First-principles data

With OFR2, we obtain for Au replacing vanadium (Au_V) in D022 VAl3 (20% Au doping) a density of states within about 0.4 eV of the Fermi energy of 0.382 states/eV per atom.
With DFT (PBEsol), we obtain for Zn replacing Ga (Zn_Ga) in LaPt4CuGa2 [No. 166] (site fraction 1/8) a density of states within about 0.4 eV of the Fermi energy of 0.430 states/eV per atom.
Calculations on Cd substituting for Mg in SrMgTiPt2 [I-4m2] (1 in 5) with OFR2 yield a density of states within about 0.4 eV of the Fermi energy of 0.881 states/eV per atom.
Calculations on MgCdSc3Ag [No. 139] with rSCAN yield a density of states within about 0.4 eV of the Fermi energy of 0.878 states/eV per atom.
Calculations on Br replacing Se (Br_Se) in Pd5InSe [No. 123] (site fraction 1/4) with r2SCAN-L yield a density of states within about 0.4 eV of the Fermi energy of 0.448 states/eV per atom.
With rev-vdW-DF2, we obtain for a neutral Ba vacancy (next to 6 As and 8 Pd) in Ba2Pd3As3 [Immm] (32-atom cell) a density of states within about 0.4 eV of the Fermi energy of 0.473 states/eV per atom.
With TM, we obtain for a neutral Ga-on-Ir antisite (Ga_Ir) in IrZnGa4 [No. 140] (simulation box of 24 atoms) a density of states within about 0.4 eV of the Fermi energy of 0.372 states/eV per atom.
Calculations on As3Se2 [No. 166] with r2SCAN+rVV10 yield a density of states within about 0.4 eV of the Fermi energy of 0.403 states/eV per atom.
With HSE12s, we obtain for La6Pt4CuAuIn6 [No. 189] a density of states within about 0.4 eV of the Fermi energy of 0.513 states/eV per atom and an energy of mixing ΔE_mix (reference states: La3Pt2CuIn3 and La3Pt2AuIn3, both in space group P-62m) of 1.862 meV per atom.
With DFT (PBEsol), we obtain for a neutral missing La atom (V_La) in MgLa2Pd3As4 [No. 115] (simulation box of 40 atoms) a density of states within about 0.4 eV of the Fermi energy of 0.365 states/eV per atom.
With vdW-DF2, we obtain for Co replacing Ir (Co_Ir) in ZrTaIr2 [No. 123] (site fraction 1/16) a density of states within about 0.4 eV of the Fermi energy of 0.765 states/eV per atom.
With LDA+SOC, we obtain for Cu5Hg2Ga [No. 69] a density of states within about 0.4 eV of the Fermi energy of 0.235 states/eV per atom.
With SOGGA11, we obtain for moncheite (PtTe2) (remark: doubtful: it relaxed to a cell whose proportions differ from the given one's by over 8%) a density of states within about 0.4 eV of the Fermi energy of 0.427 states/eV per atom.
Calculations on SrMg9Y2 [No. 166] with AM05 yield a density of states within about 0.4 eV of the Fermi energy of 0.857 states/eV per atom.
With DFT (PBEsol), we obtain for Ga substituting for Ge (site 2 of 3) in La2PdAu3Ge4 [P-4m2] (1 in 16) a density of states within about 0.4 eV of the Fermi energy of 0.437 states/eV per atom.
With DFT (PBEsol), we obtain for Pd replacing Ni (Pd_Ni) in MgNi2Sb [No. 225] (site fraction 1/16) a density of states within about 0.4 eV of the Fermi energy of 0.462 states/eV per atom.
With rMS-RPBEl, we obtain for a neutral C interstitial defect (C_i) in Mo2Ir3B5 [No. 44] (simulation box of 50 atoms) a density of states within about 0.4 eV of the Fermi energy of 0.397 states/eV per atom.
Calculations on Ga replacing Sn (Ga_Sn) in Cu10Sn3 [No. 176] (site fraction 1/6) with HSE06 hybrid DFT (remark: doubtful) yield a density of states within about 0.4 eV of the Fermi energy of 0.171 states/eV per atom.
With rVV10, we obtain for neutral interstitial Se (Se_i) in ordered Hf0.5Ti0.5Se1.5Te0.5 [No. 11] (simulation box of 24 atoms) a density of states within about 0.4 eV of the Fermi energy of 0.353 states/eV per atom.
With HSE12s, we obtain for a neutral Hf-on-Zr antisite (next to 2 C and 4 N) in Hf3Zr3CN3 [P1] (30-atom cell) a density of states within about 0.4 eV of the Fermi energy of 0.423 states/eV per atom.
Calculations on LaY4Ag [No. 123] with DFT-LDA yield a density of states within about 0.4 eV of the Fermi energy of 1.457 states/eV per atom.
Calculations on Zr5NbC5 [No. 12] with r2SCAN meta-GGA yield a density of states within about 0.4 eV of the Fermi energy of 0.314 states/eV per atom.
Calculations on N replacing O (N_O) in La3SnO [No. 166] (site fraction 1/7) with DFT (PBEsol) yield a density of states within about 0.4 eV of the Fermi energy of 0.860 states/eV per atom.
With vdW-DF2, we obtain for Al replacing Cd (Al_Cd) in Cs2Cd2AsBi [No. 99] (site fraction 1/8) a density of states within about 0.4 eV of the Fermi energy of 0.135 states/eV per atom.